Calculated properties

- Ga4PAsSb2 [No. 82], phosphorus-site tellurium, 1/4 substitution: r2SCAN meta-GGA a 5.925 Å, c 11.75 Å, mean distance between the dopant and its 4 nearest neighbours 2.709 Å, change in cell volume per atom 3.687 %
- SrMg2In6 [No. 71]: r2SCAN meta-GGA a 4.551 Å, b lattice parameter 8.087 Å, c 13.49 Å
- RuNbO4 [P-421m], Se substituting for O (next to 1 Nb and 2 Ru), 1 in 16: r2SCAN meta-GGA a 4.839 Å, c 5.996 Å, mean distance between the dopant and its 3 nearest neighbours 2.332 Å, change in cell volume per atom 5.586 %
- Mg2CuInS4 [I-42m], Mn substituting for Cu, 1 in 4: r2SCAN meta-GGA a 5.651 Å, c 11.21 Å, mean distance between the dopant and its 4 nearest neighbours 2.401 Å, change in cell volume per atom 1.935 %
- ordered Mg0.5Hg0.5Se [No. 1]: r2SCAN meta-GGA a 4.043 Å, b lattice parameter 6.686 Å, c 8.159 Å
- Y4HfN5 [No. 87]: r2SCAN meta-GGA a 7.596 Å, c 4.806 Å, ρ_calc 7.237 g/cm^3, average nearest-neighbor distance 2.332 Å, average distance between N and its 6 nearest neighbours 2.404 Å
- Ti4Zr2C5 [No. 12], zirconium-site niobium, 1/6 substitution: r2SCAN meta-GGA a 5.990 Å, b lattice parameter 3.458 Å, c 13.56 Å, mean distance between the dopant and its 6 nearest neighbours 2.418 Å, change in cell volume per atom -1.016 %
- MoAl5 [No. 182], molybdenum-site tungsten, 1/6 substitution: r2SCAN meta-GGA a 4.872 Å, c 8.832 Å, mean distance between the dopant and its 12 nearest neighbours 2.774 Å, change in cell volume per atom -0.029 %
- β1-Cu3Al [No. 225], aluminum-site ruthenium, 1/8 substitution: r2SCAN meta-GGA a 5.782 Å, mean distance between the dopant and its 8 nearest neighbours 2.527 Å, change in cell volume per atom 0.007 %
- Hf2CuGe, (010) film, about 8 Å thick (on the ordered crystal's own axes): GGA-PBEsol a 5.308 Å, b lattice parameter 7.435 Å, average nearest-neighbor distance 2.524 Å, vertical height h between the lowest and highest atoms 5.976 Å
- WMo2S5Te [No. 156], tellurium-site arsenic, 1/7 substitution: r²SCAN+rVV10 a 3.227 Å, c 18.93 Å, mean distance between the dopant and its 3 nearest neighbours 2.549 Å, change in cell volume per atom -0.867 %
- Rb2AcLaSe4 [No. 10], lanthanum-site yttrium, 1/4 substitution: r2SCAN meta-GGA a 7.809 Å, b lattice parameter 4.506 Å, c 8.385 Å, mean distance between the dopant and its 6 nearest neighbours 2.944 Å, change in cell volume per atom -1.214 %
- La4Zr3O12 [R-3]: r2SCAN meta-GGA a 5.837 Å, c 26.70 Å
- SnGe7SeTe7 [No. 1], germanium-site indium (site 4 of 7), 1/14 substitution: GGA-PBEsol a 4.163 Å, b lattice parameter 7.370 Å, c 14.55 Å, mean distance between the dopant and its 6 nearest neighbours 3.059 Å, change in cell volume per atom 0.201 %
- SrRh2Ga2 [I4/mmm]: r2SCAN meta-GGA a 4.365 Å, c 10.10 Å
- Sc4TiIr5 [No. 123], titanium-site zirconium, 1/4 substitution: GGA-PBEsol a 3.097 Å, c 16.75 Å, mean distance between the dopant and its 8 nearest neighbours 2.734 Å, change in cell volume per atom 0.906 %
- Ti3VCN3 [R3m], B substituting for N (site 2 of 3), 1 in 12: r2SCAN meta-GGA a 2.990 Å, c 29.30 Å, mean distance between the dopant and its 6 nearest neighbours 2.117 Å, change in cell volume per atom 0.819 %
- Ca3Ni6Cu2Al [C2/m]: r2SCAN meta-GGA a 8.853 Å, b lattice parameter 5.111 Å, c 8.433 Å
- enargite-type Cu3SbS4, antimony-site tantalum, 1/4 substitution: r2SCAN meta-GGA a 7.530 Å, b lattice parameter 6.519 Å, c 6.255 Å, mean distance between the dopant and its 4 nearest neighbours 2.310 Å, change in cell volume per atom -0.819 %
- Cs2IrPdO6 [No. 164]: r2SCAN meta-GGA (remark: not the ground state) a 6.365 Å, c 5.276 Å
- AlB2-type hafnium diboride [No. 191], hafnium-site sodium, 1/8 substitution: r2SCAN meta-GGA a 3.135 Å, c 3.506 Å, mean distance between the dopant and its 12 nearest neighbours 2.535 Å, change in cell volume per atom 0.703 %
- ZrWN2 [No. 174], zirconium-site hafnium (3-fold site), 16.7% Hf doping: r2SCAN meta-GGA a 5.268 Å, c 5.860 Å, change in cell volume per atom -0.258 %
- Sr2Pd4Zn3Al [No. 115]: r2SCAN meta-GGA a 4.310 Å, c 10.57 Å
- CaThBr6 [No. 51]: r²SCAN+D3(BJ) a 9.089 Å, b lattice parameter 4.204 Å, c 12.24 Å, ρ_calc 5.337 g/cm^3, average nearest-neighbor distance 2.969 Å, average distance between Th and its 8 nearest neighbours 2.989 Å
- C40 chromium disilicide [No. 180], chromium-site sulfur, 1/9 substitution: r2SCAN meta-GGA a 4.427 Å, c 6.362 Å, change in cell volume per atom 3.642 %
- MnRu4Ge3 [I4/mmm]: GGA-PBEsol a 4.220 Å, c 11.93 Å
- Ag3Cu2Al2 [No. 160]: r2SCAN meta-GGA a 2.830 Å, c 45.89 Å, ρ_calc 7.901 g/cm^3, average nearest-neighbor distance 2.679 Å, minimum interatomic distance 2.540 Å
- ordered AlAs0.75Sb0.25 [No. 24]: r2SCAN meta-GGA a 5.807 Å, b lattice parameter 5.810 Å, c 23.14 Å
- Li2MnTeO6 [No. 5]: r2SCAN meta-GGA a 5.142 Å, b lattice parameter 8.566 Å, c 5.251 Å
- Sr2SnO4 [Cmce], Bi substituting for Sr, 1 in 8: r2SCAN meta-GGA a 5.776 Å, b lattice parameter 12.60 Å, c 5.868 Å, mean distance between the dopant and its 8 nearest neighbours 2.747 Å, change in cell volume per atom 2.576 %
- Sn6S2SeTe3 [C2/m]: r2SCAN meta-GGA a 7.509 Å, b lattice parameter 13.02 Å, c 7.461 Å, ρ_calc 5.988 g/cm^3, average nearest-neighbor distance 2.995 Å, angle β between the conventional lattice vectors a and c 109.7 degrees
- CuSO3 [No. 12], oxygen-site fluorine (2-fold site), 1/18 substitution: r²SCAN+D3(BJ) a 6.574 Å, b lattice parameter 6.923 Å, c 6.625 Å, ⟨d_NN⟩ at the dopant site 1.881 Å, change in cell volume per atom 0.457 %